Simulation summary

With RPBE, we obtain for In (I4/mmm) (body-centred tetragonal structure, in shear on (011) along [100], other stresses relaxed) (remark: in r2SCAN the structure is unstable, or nearly so, even before it's strained; so low a stress is rough, and there may be a later peak) a true shear stress τ at γ = 20% of 0.46 GPa, a true shear stress τ at γ = 21% of 0.45 GPa, a true shear stress τ at γ = 21.4% of 0.42 GPa, a true shear stress τ at γ = 21.9% of 0.01 GPa, a true shear stress τ at γ = 22.8% of 0.00 GPa and a true shear stress τ at γ = 24.5% of 0.01 GPa.
Calculations on the gas-phase reaction VBr2 → VBr + Br with a collision-limit estimate on CCSD(T)//PBE0-D3(BJ) (remark: not checked against measurements; the program warned about an electronic state; a large T1 diagnostic) yield an upper-bound log10 k(p→∞) at 200 °C, with k in s⁻¹ of -29.2, an upper-bound log10 k(p→∞) at 300 °C, with k in s⁻¹ of -21.2 and an upper-bound log10 k(p→∞) at 400 °C, with k in s⁻¹ of -15.5.